A neutral missing Si atom (v_{Si}) (site 1 of 2) in TaSiC2 in P3m1, trigonal (biaxial ε∥ = +1.5%, (0001) plane in the ordered lattice's basis, cell size 32 atoms, μi at pure-element values) was studied in MACE-MPA-0 (machine-learned potential), where its E_f equals 4.90 eV.
Within PBE, a (11-20) thin film of InN (ca. 7 Å thick) is found to have an IP of 5.36 eV.
Within PBE, the (001) B19 WIr surface (4.9 Å thick layer) is found to have an electron work function of 5.11 eV.
Within PBE, a neutral F interstitial (F_{i}) in Si3C2 in R-3m, rhombohedral (calculated in a cell of 40 atoms) is found to have an average DOS within approximately ±0.4 eV of the Fermi level of 0.103 states/eV per atom.